First-principles data

Calculations on the germanium-sulfur pair (GeC–SC) in cubic diamond (carbon) (charge -1, spin 1/2, about Cs symmetry, nucleus: C with 4 C at 1.53 to 1.59 Å, 4.56 Å from the atom with the most spin) with DD-PBE0 on HSE06 geometries yield an isotropic ¹³C hyperfine coupling constant of 57.0 MHz, a ¹³C anisotropic hyperfine parameter b (A∥ = a + 2b) of -0.31 MHz and a N↑ − N↓ in the atom's Voronoi cell of 0.019 electrons. Calculations on interstitial Mo in 4H-SiC [P63mc] (4H polytype, charge +1, spin 1/2, about C3v symmetry, nucleus: C with 4 Si at 1.83 to 2.06 Å and 1 Mo at 2.19 Å, 2.19 Å from the atom with the most spin, mean of 3 alike) with DD-PBE0 on HSE06 geometries yield an isotropic ¹³C hyperfine coupling constant of -0.08 MHz, a ¹³C anisotropic hyperfine parameter b (A∥ = a + 2b) of 5.50 MHz and a N↑ − N↓ in the atom's Voronoi cell of 0.063 electrons.